DFT results

* KHoBeF6 (P21/m, No. 11): r2SCAN (remark: without LO-TO splitting) highest optical phonon frequency at Γ 861 cm⁻¹